| Compound | Symmetry | System | Method | Remark | Magnetic moment per atom [μB per atom] |
|---|---|---|---|---|---|
| AuNi5 | C2/m, #12 | P = 16 GPa | PBEsol | - | 0.47 |
| BaNiO2 | P3121, #152 | moments aligned in the same direction | PBEsol+U | - | 0.50 |
| Co6RuNi | Pmm2 | - | LDA (VWN) | - | 1.20 |
| Co5Ge | P-3m1, #164 | - | HSE06 | - | 1.66 |
| GdY3Ti4O12 | Pm | - | HISS | not the ground state | 0.55 |
| Se8SnVW2 | P3m1, #156 | - | r2SCAN+rVV10 | - | 0.10 |
| C6CrSi4Zr | Pmm2, #25 | -3% uniaxial strain parallel to [001] | PBEsol | - | 0.06 |
| IrMn2 | Fd-3m, #227 | - | BEEF-vdW | - | 0.70 |
| Fe2NS3 | Pm, #6 | - | r2SCAN+rVV10 | - | 0.16 |
| B2Cr | Cmmm, #65 | +−+− spin arrangement | MGGAC | - | 0.00 |
| Fe2Ni9Si | P4/mmm, #123 | - | optB88-vdW | - | 0.80 |
| BFe6P2 | P-62m, #189 | magnetic ordering: ferromagnetic | r2SCAN | - | 1.37 |
| Rb2MnBr4 | Fmmm | -2% uniaxial strain along [001] | r2SCAN | - | 0.00 |
| FeCoCd | P63/mmc | - | PBEsol | - | 1.26 |
| Fe4MnNiPd4 | P4mm, #99 | - | r2SCAN | - | 1.82 |
| B2 NiMn | Pm-3m | +1% biaxial strain in the (001) plane, other dimensions held | HSE06 | - | 2.50 |